DFT results

Q: What does DFT (r2SCAN) give for an O atom (bonded to 2 In, 1 Ga and 1 Zn; 3.44 Å from the defect) at interstitial H (charge -1; as a hydroxyl; nearest metals Ga at 2.3 Å, Zn at 2.6 Å, Ga at 2.7 Å, Ga at 3.0 Å and In at 3.6 Å) in low-density amorphous InGaZnO4 (5.24 g/cm³) (remark: not checked against measurements; a learned potential made the glass; metals trap two of the electrons, and in HSE06 such forms are almost never as stable as charge +1; without the cell's charged background, about 0.2 eV higher per unit of positive charge; with the core hole its sign may differ)?
A: The initial-state O 1s binding-energy shift (relative to its element's mean in the defect-free film) is -0.16 eV and the initial-state O 1s binding-energy shift (relative to the same atom without the defect) is 0.05 eV.